{"compound": "one Se atom on free-standing monolayer h-BN with a Stone-Wales defect", "system": "the relaxed defect's two sides differ, and one is called the upper", "method": "transition-state theory on HSE06-D3(BJ) on r2SCAN+rVV10 geometries", "remark": "not checked against measurements; bonds of the sheet break open; new bonds form within the sheet; a lower site may be missing; the atom heals the defect; the atom probably desorbs more easily than it passes; rough, by a factor of ten or more; no tunnelling", "log10 k_pen (s⁻¹), from where it lands from above, 25 °C": -40.5, "log10 k_pen (s⁻¹), from where it lands from above, 400 °C": -11.2}
{"compound": "one hydrogen atom on suspended monolayer 1H-WSe2 with a single top-side selenium vacancy", "method": "transition-state theory on HSE06-D3(BJ) on r2SCAN+rVV10 geometries", "remark": "not checked against measurements; the highest hop lies on one face, not in the crossing; rough, by a factor of ten or more; no tunnelling", "log10 k_pen (s⁻¹), from where it lands from above, 25 °C": -29.8, "log10 k_pen (s⁻¹), from where it lands from above, 400 °C": -5.8}
{"compound": "one Cl atom on free-standing graphene with a divacancy", "method": "transition-state theory on rev-vdW-DF2 on r2SCAN+rVV10 geometries", "remark": "not checked against measurements; bonds of the sheet break open; rough, by a factor of ten or more; no tunnelling", "log10 of the rate constant in s⁻¹ for crossing the barrier through the sheet from the landing site at 25 °C": -19.9, "log10 of the rate constant in s⁻¹ for crossing the barrier through the sheet from the landing site at 400 °C": -2.1}
{"compound": "one C atom on free-standing monolayer 1H-WSe2 lacking two Se atoms, one from each face and as near each other as possible", "method": "transition-state theory on r2SCAN+rVV10", "remark": "not checked against measurements; bonds of the sheet break open; only between two bound sites, not for getting free; rough, by a factor of ten or more; no tunnelling", "log10 of the rate constant in s⁻¹ for crossing the barrier through the sheet from the landing site at 25 °C": 8.2, "base-10 logarithm of the rate prefactor in s⁻¹ for passing through the sheet from the landing position, T = 25 °C": 13.1, "log10 of the rate constant in s⁻¹ for crossing the barrier through the sheet from the landing site at 400 °C": 10.9, "base-10 logarithm of the rate prefactor in s⁻¹ for passing through the sheet from the landing position, T = 400 °C": 13.1}